Calculated properties

Ru(0001) (clean), band of the Al-Cl stretch of Cl bonded to Al (one mode per cell) at the reacting site after the step AlCl3 → AlCl2* + Cl*, simulation cell of 1.0 nm²; rev-vdW-DF2 (remark: such values missed their lab check in r2SCAN+rVV10; the product may have lower forms); ω_harm 533 cm-1
gaseous MoO2S⁻, doublet, anion of: dioxosulfidomolybdenum; ωB97X-D3(BJ); ω_harm (mode 2 of 6, numbered by increasing wavenumber) 211 cm-1; ω_harm (mode 3 of 6, numbered by increasing wavenumber) 310 cm-1; ω_harm (mode 4 of 6, numbered by increasing wavenumber) 538 cm-1; ω_harm (mode 5 of 6, numbered by increasing wavenumber) 956 cm-1; ω_harm (mode 6 of 6, numbered by increasing wavenumber) 986 cm-1
4H-silicon carbide (P63mc), Si-site As adjacent to a C antisite on the Si site, 4H polytype, charge +1, C1 symmetry, local vibrational mode: the 3rd highest of 6 found about its light atoms, mostly of atoms other than the defect's C, in a phonon gap; PBEsol at r2SCAN's lattice (remark: its lab check passed, but had no case like this; the defect has a further local mode, which wasn't calculated); harmonic vibrational wavenumber 695 cm-1
gaseous AlI3⁺, doublet, cation of: aluminium triiodide; ωB97X-D3(BJ); ω_harm (mode 1 of 6, numbered by increasing wavenumber) 57 cm-1; ω_harm (mode 2 of 6, numbered by increasing wavenumber) 96 cm-1; ω_harm (mode 3 of 6, numbered by increasing wavenumber) 114 cm-1; ω_harm (mode 4 of 6, numbered by increasing wavenumber) 178 cm-1; ω_harm (mode 5 of 6, numbered by increasing wavenumber) 305 cm-1; ω_harm (mode 6 of 6, numbered by increasing wavenumber) 555 cm-1
monoclinic hafnium oxide (P21/c), Hf-site P, charge +1, C1 symmetry, local vibrational mode: the highest of 4; r²SCAN (remark: its lab check passed, but had no case like this); harmonic vibrational wavenumber 1028 cm-1
Cu(111) (clean), band of the wag of CH2 bonded to C and S (mixed with the rock of CH3 bonded to C; one mode per cell) at the reacting site after the step EtSH → SEt* + H* (EtSH dissociates at a bond to H), simulation cell of 0.9 nm²; r2SCAN+rVV10 (remark: such values missed their lab check in r2SCAN+rVV10; the product may have lower forms); ω_harm 1247 cm-1; harmonic vibrational frequency upon H-to-D isotopic substitution 992 cm-1
NH2/NH-terminated β-Si3N4(0001) (6.0 NH2 nm⁻², 6.0 NH nm⁻²), band of the scissor of NH2 bonded to Si (one mode per cell) at the reacting site after the step N-H* + SiH3(NiPr2) → N-SiH3* + HNiPr2, simulation cell of 1.5 nm²; rev-vdW-DF2 (remark: such values missed their lab check in r2SCAN+rVV10; the product may have lower forms); ω_harm 1478 cm-1
gaseous AsOCl⁻, doublet, anion of: chlorooxoarsenic; ωB97X-D3(BJ); ω_harm (mode 1 of 3, numbered by increasing wavenumber) 198 cm-1; ω_harm (mode 2 of 3, numbered by increasing wavenumber) 283 cm-1; ω_harm (mode 3 of 3, numbered by increasing wavenumber) 939 cm-1
clean Si0.75Ge0.25(001)-2×1, gain peak (mostly the Si-H stretch of SiH bonded to Ge and two Si) in the infrared difference spectrum (after less before, reacting groups only, field normal to the surface, 20 cm-1 line width) of the step SiH2Cl2(g) → SiHCl2* + H* (at the two atoms of one dimer (bare Si and bare Si)), simulation cell of 2.4 nm²; r2SCAN+rVV10 (remark: the product may have lower forms); ω_harm 2162 cm-1
alpha-quartz SiO2 (P3221), C on Si's site next to Hf on Si's site, charge 0, C1 symmetry, local vibrational mode: the highest of 5, in a phonon gap; PBEsol at r2SCAN's lattice (remark: its lab check passed, but had no case like this; the structure may be metastable in r2SCAN); harmonic vibrational wavenumber 1017 cm-1
wurtzite GaN (P63mc), P on N's site next to interstitial H, charge +1, Cs symmetry, further mode above the host's phonon bands: the only one, largest on an N with 4 Ga as neighbours; r²SCAN (remark: the structure may be metastable in r2SCAN); harmonic vibrational wavenumber 779 cm-1
c-silicon, substitutional C impurity adjacent to H in an interstitial position, charge -1, C3v symmetry, local vibrational mode: the 2nd highest of 4, a bend or wag of H across its bond to C, 2-fold degenerate; RPBE at r2SCAN's lattice; ω_harm (64-site cell, 1 k-point) 964 cm-1
sapphire (alumina), O-site C adjacent to O-site N, charge -1, C1 symmetry, local vibrational mode: the only one; HSE06 at r2SCAN's lattice (remark: its lab check passed, but had no case like this); harmonic vibrational wavenumber 994 cm-1
gaseous InCl2Br⁻, doublet, anion of: bromodichloroindium; ωB97X-D3(BJ); ω_harm (mode 1 of 6, numbered by increasing wavenumber) 68 cm-1; ω_harm (mode 2 of 6, numbered by increasing wavenumber) 78 cm-1; ω_harm (mode 3 of 6, numbered by increasing wavenumber) 98 cm-1; ω_harm (mode 4 of 6, numbered by increasing wavenumber) 211 cm-1; ω_harm (mode 5 of 6, numbered by increasing wavenumber) 293 cm-1; ω_harm (mode 6 of 6, numbered by increasing wavenumber) 296 cm-1
Si0.5Ge0.5(100)-(2×1) with the single dangling bond of every dimer atom passivated by H, band of the Ge-H stretch of GeH bonded to Ge and two Si (2 modes per cell), simulation cell of 1.2 nm²; rev-vdW-DF2 (remark: one random arrangement of the alloy); intensity-weighted harmonic frequency ΣI_iω_i/ΣI_i 1974 cm-1
zircon-type hafnium silicate, Si-site Al, charge -1, D2d symmetry, local vibrational mode: the only one, 2-fold degenerate, in a phonon gap; r²SCAN (remark: its lab check passed, but had no case like this); harmonic vibrational wavenumber 832 cm-1